Computed values

At the PBE+D3 level, aluminum oxyhydroxide (Pmn2$_1$, orthorhombic) shows a net magnetization of 0.00 μB/atom.

According to DFT-r2SCAN, UB$_3$C$_3$ (Pm$\bar{3}$n, cubic) has a density of 8.81 g/cm3, an E$_{hull}$ (compound itself excluded from the hull) of 389 meV/atom, a cohesive energy of 6.65 eV per atom and a Fermi-level density of states of 0.04 per eV per atom.